| formula | system | method | remark | result |
|---|---|---|---|---|
| decomposition of surface-bound IrCl3 to surface-bound IrCl2 and Cl on Si-terminated IrSi(011) (b < a < c) bearing an H precoverage of 12.7 per nm² | slab cell with a surface area of 1.57 nm² | rev-vdW-DF2 | this method missed its lab check on clean surfaces' barriers; it may split as it lands; the barrier may be too high, as the path starts above the reactants' lowest state; no saddle, and the path may rise further | barrier along the proposed path, relative to the adsorbed reactant 0.98 eV |
| *SiHCl2 → *SiHCl + *Cl on the Si/Ti-terminated Ti5Si3(0001) facet | - | r2SCAN+rVV10//rev-vdW-DF2 | the same calculation in rev-vdW-DF2 missed its lab check; run without spin, with rev-vdW-DF2's change with spin added; the program warned about an electronic state; no saddle was found on the path | barrier along the proposed path, relative to the adsorbed reactant 0.49 eV |
| the reaction Hf(CH3)2(Cp)* → Hf(CH3)2* + (Cp)* on Hf/N-terminated HfN(100) | - | RPBE//rev-vdW-DF2 | a much lower path may exist; no saddle, and the path may rise further | barrier along the proposed path, relative to the adsorbed reactant 2.01 eV |
| AlCl3* → AlCl2* + Cl* on Mo(110) | - | optB88-vdW//rev-vdW-DF2 | the same calculation in rev-vdW-DF2 missed its lab check; it probably has a faster way to split; no saddle, as the path falls straight to the products; further bonds break past the saddle | barrier along the proposed path, relative to the adsorbed reactant 0.20 eV; highest energy on the proposed pathway, relative to the vapour-phase reactant -2.23 eV |